Simulation summary

- a Si vacancy with added 4 H near the interface of SiO2 on the polar faces of 4H-SiC, 0.7 Å into the 4H-SiC from interface 1, the Si face, (0001), of 4H-SiC against SiO2: HSE (remark: one site in one model; the defect moves or rebonds away from this site; includes a wider rearrangement of the stack; not checked against measurements) binding energy (positive if bound) relative to 4 separate atoms of interstitial H 7.0 Å into the 4H-SiC (Fermi level at the VBM of 4H-SiC) 5.41 eV, binding energy (positive if bound) relative to 4 separate atoms of interstitial H 7.0 Å into the 4H-SiC (Fermi level at mid-gap of 4H-SiC) 14.42 eV